Formula & Space group & Case & Functional & Remark & Result \\
\hline
the reaction CHCHC* → CCHC* + H* on Rh(111) & - & - & rev-vdW-DF2 & - & C-H bond length in the transition state (breaking bond) 1.63 Å; ν_imag of the transition state (magnitude, slab frozen) 824 cm⁻¹; Bader charge on the adsorbate in the transition state (net) -0.56 e; zero-point vibrational energy correction to the forward reaction barrier -0.15 eV \\
Si(100)-(2×1), with one Cl on each dimer atom & - & etch step (*Si)2(*SiCl)GeCl + HCl(g) → (*Si)(*SiCl)GeCl2 + *SiH (HCl breaking the Ge-Si back bond; Ge in place of the reacting Si atom), 1.18 nm² cell & r2SCAN+rVV10 & - & ZPE correction to the activation energy from the adsorbed state -0.06 eV; ZPE correction to ETS (referenced to separated reactants) -0.04 eV; zero-point correction to the adsorption energy before reaction 0.03 eV; change in zero-point energy from the separated reactants to the product 0.06 eV \\
C40 TaSi2 & - & - & DFT (r2SCAN) & not checked against measurements & open-sheet share of the Fermi surface area 82 %; Sh,closed/SFS (area ratio, closed hole pockets to total Fermi surface) 18 % \\
MgO in the rock-salt structure with Be occupying 1 of the 16 Mg sites in the cell & - & (111) film at 0% biaxial strain, space group R3m, pseudocubic axes a ≤ b ≤ c & DFT (LDA) & not checked against measurements & unit cell parameter a 4.146 Å; b 4.146 Å; unit cell parameter c 4.146 Å; volume per formula unit 17.82 Å3; max(abs(α − 90°), abs(β − 90°), abs(γ − 90°)) 0.2 degrees \\
Cu & Fm-3m & Al-Si pair (Al on Cu's site and Si on Cu's site), 108-site supercell, 2.70 Å apart, on lattice sites 2.53 Å apart, sharing 4 host neighbours & DFT (r2SCAN) & this method missed its lab check on indium's pairs in Cu and Ag & binding energy Eb (positive values indicate an attractive interaction) -0.162 eV \\
a-InGaZnO4 & - & Zn atom (with a share of the trapped electrons; neighbours O at 2.01, 2.02, 2.20 and 2.35 Å; nearest metal Zn at 2.38 Å; 4.31 Å from the defect) at interstitial H (charge -1; as a hydroxyl; nearest metals Zn at 2.5 Å, Ga at 2.7 Å, Zn at 2.7 Å, In at 2.8 Å and Zn at 2.8 Å) & DFT (r2SCAN) & such values missed their lab check; a learned potential made the glass; metals trap two of the electrons, and in HSE06 such forms are almost never as stable as charge +1; includes a lasting rearrangement of the glass & ⁶⁷Zn quadrupole coupling constant (C_Q) 16.1 MHz; quadrupolar asymmetry parameter ηQ 0.31 \\
clean Ru(0001) surface & - & reaction RuO4 → RuO3* + O* at a full inhibitor layer of hexanethiol (bound by HexSH → C6H13S* + ½ H2; 5.7 per nm²), 1.57 nm² cell & rev-vdW-DF2//r2SCAN+rVV10 & not checked against measurements; other bonds change too; the inhibitors move aside, over an unknown barrier & energy change of reaction from isolated reactants to adsorbed products -2.88 eV \\
gaseous ScH2⁺ & - & singlet, cation of: scandium dihydride & B2GP-PLYP-D3(BJ)//ωB97X-D3(BJ) & a ground state's spin is unsure & triplet energy relative to the singlet (without ZPE) 0.01 eV \\
reaction PtCl(CO)(g) + e⁻ → Pt(CO)(g) + Cl⁻(g) & - & - & PBE0-D3(BJ)//ωB97X-D3(BJ) & not checked against measurements; includes a large, rough spin-orbit shift & 0 K thermochemical limit for the reaction -0.30 eV \\
Si–O bond cleavage in Si(OSiH3)(OH)2-OSiH3 (a cluster model of SiO2) by HF in aqueous solution & - & 1 further explicit water, etchant at 1 mol/L, associative path & r2SCAN-D4/SMD//B3LYP-D4 & this method missed its lab check; the change with temperature is unreliable & common logarithm of the transition-state theory (TST) rate per bond per second in 1 molar etchant at 80 °C 1.0 \\
clean Mo(110) surface & - & reaction [C6H17N2Si]* + Mo(PhEt)2 → [C6H17N2Si]Mo(PhEt)* + PhEt (Mo(PhEt)2 = bis(ethylbenzene)molybdenum) at a full inhibitor layer of bis(dimethylamino)dimethylsilane (bound by SiMe2(NMe2)2 → SiC6H17N2* + ½ H2; 2.0 per nm²), 1.54 nm² cell & optB88-vdW//r2SCAN+rVV10 & not checked against measurements; an unconfirmed saddle & activation barrier relative to the adsorbed state 2.54 eV \\
thermal ALD of RhSi on Si-terminated MnP-type RhSi(011) (axes b < a < c) from Rh(acac)(CO)2, then Si2H6 & - & doses: 10 Pa for 2 s then 100 Pa for 10 s, with 5 s purges, acac: acetylacetonate & a mean-field microkinetic model on RPBE//rev-vdW-DF2 (worse than guessing on published processes) & this model missed its lab check; growth from the precursor alone may be false; the precursor already loosens a ligand as it lands; the model has no sink for the precursor's carbon, so any that stays limits growth; self-limited growth, with solid SiO2 favoured & net number of Rh atoms deposited per unit area per cycle at 300 °C 0.16 atoms/nm²; net number of Si atoms deposited per unit area per cycle at 300 °C 0.21 atoms/nm²; net number of Rh atoms deposited per unit area per cycle at 400 °C 3.0 atoms/nm²; net number of Si atoms deposited per unit area per cycle at 400 °C 3.4 atoms/nm² \\
N_O in amorphous In-Ga-Zn-O (In:Ga:Zn = 5:1:3) & - & at an O site originally bonded to Zn at 1.90 Å, Zn at 2.10 Å, In at 2.11 Å, In at 2.15 Å & DD-PBE0 & a learned potential made the glass; not checked against measurements, and a related check on crystals missed; one site in one model & V_O filling energy per ½N2 (charge 0 vacant, -1 occupied, εF at the CBM, negative if energy is released) 0.63 eV; V_O filling energy per ½N2 (charge +2 vacant, -1 occupied, εF at the CBM, negative if energy is released) -0.09 eV \\
alpha-quartz SiO2 & - & complex formed by hydrogen in an interstitial position and zirconium at the silicon position, charge -1, C1 symmetry, local vibrational mode: the 4th highest of 4, mostly of atoms other than the defect's H, in a phonon gap & DFT (r2SCAN) & may lie within the host's longitudinal optical band & fraction of the mode's kinetic energy on a nearby O atom 0.43; fraction of the mode's kinetic energy on a Si atom 1.75 Å from the defect's H atom 0.41 \\
GaN & P63mc & threading edge (a-type) dislocation, Burgers vector 1/3⟨11-20⟩, line along [0001], glide plane (1-100), core structure: 8 ring, dipole array with cores 18 Å apart & HSE06 on r2SCAN geometries & the same calculation in r2SCAN missed its lab check & core energy relative to the lowest-energy core structure in r2SCAN 0.137 eV/Å \\
product adduct in the gas-phase ligand-exchange reaction of AlH(CH3)2 with Al(C2H5)3 to give Al(C2H5)(CH3)2 and AlH(C2H5)2 & - & singlet & r2SCAN-D4//ωB97X-D3(BJ) & not checked against measurements & ΔH(298 K) relative to separated reactants -126.8 kJ/mol \\
N in place of one Si atom 1.5 Å below the Si-terminated IrSi(011) surface & - & axes b < a < c, N relaxes off the site & rev-vdW-DF2 & this method missed its lab check on pure metals & substitution energy E_sub with NH3 gas minus 3/2 H2 as the N reservoir and solid Si as the Si reservoir 4.43 eV; segregation energy ΔE_seg referenced to a like site 4.5 Å beneath the surface (negative values favour this site) -0.66 eV \\
gaseous V(SiH3)3 & - & name: tris(silyl)vanadium & ωB97M-V without VV10//ωB97X-D3(BJ) & not checked against measurements & static isotropic electronic polarizability α_iso 19.6 Å3 \\
tetragonal (P42/nmc) ZrO2 with La on 3.12% of the cation sites, Ga on 3.12% of the cation sites and compensating vacancies on 1.56% of the O sites & - & stress-free, one quasi-random Zr30LaGaO63 cell & hybrid DFT (HSE06) & not checked against measurements; the tetragonal cell is distorted, and is tetragonal only on average & shortest axis of the pseudocubic unit cell 5.093 Å; intermediate pseudocubic lattice parameter 5.101 Å; longest cell edge in the pseudocubic setting 5.212 Å \\
amorphous oxide with a metal composition of In:Ga:Zn = 3:1:2 & - & O atom (bonded to 2 In and 1 Ga; to 1 In, 1 Ga and 2 Zn without the defect; 2.12 Å from the defect) at an O vacancy holding two H (charge +2; as one H on metal and a hydroxyl; the missing O was bonded to 1 In, 1 Ga and 2 Zn; nearest metals Zn at 1.7 Å, Ga at 2.0 Å, Zn at 2.1 Å, In at 3.0 Å and Ga at 3.4 Å) & DFT (r2SCAN) & not checked against measurements; a learned potential made the glass; includes a lasting rearrangement of the glass; without the cell's charged background, about 0.2 eV higher per unit of positive charge; with the core hole its sign may differ & initial-state ΔBE(O 1s) vs. the O mean in the defect-free film -0.33 eV; initial-state chemical shift of the O 1s XPS binding energy from the same atom's defect-free value -0.19 eV \\
monoclinic P21/c phase of ZrO2 with 6.25 cat.% Sn and an uncompensated O-vacancy site fraction of 3.12% & - & stress-free, one quasi-random Zr30Sn2O62 cell & r2SCAN+rVV10 & not checked against measurements & BH 147 GPa; polycrystalline shear modulus in the Hill approximation 85 GPa \\
gas-phase dissociative ionization e⁻ + TiCpBr2 → TiCpBr⁺ + Br + 2 e⁻ & - & - & PBE0-D3(BJ)//ωB97X-D3(BJ) & not checked against measurements & 0 K thermochemical limit for the reaction 10.52 eV \\
hydroxylated (-111) face of monoclinic-phase HfO2 bearing 2.3 terminal and 2.3 bridging OH groups per square nanometer & - & Cl atom (bonded to Hf of the surface) of reacted SiCl2 (split into ClSi (on Hf and O) and Cl (on Hf)), coverage 0.76 per nm² & HSE06 ΔSCF on r2SCAN+rVV10 geometries & not checked against measurements; other products may be lower & EB(Cl 2p3/2) − EB(Cl 2p3/2, Cl bonded to Si in SiCl2 gas) -3.24 eV \\
amorphous oxide with a metal composition of In:Ga:Zn = 10:1:1 & - & O atom (bonded to 4 In; 2.56 Å from the defect) at an O vacancy (charge +2; the missing O was bonded to 4 In; nearest metals In at 2.2 Å, In at 2.5 Å, In at 2.6 Å, In at 2.6 Å and In at 3.7 Å) & DFT (r2SCAN) & not checked against measurements; a learned potential made the glass; without the cell's charged background, about 0.2 eV higher per unit of positive charge; with the core hole its sign may differ & initial-state ΔBE(O 1s) vs. the O mean in the defect-free film 0.51 eV; initial-state chemical shift of the O 1s XPS binding energy from the same atom's defect-free value 0.48 eV \\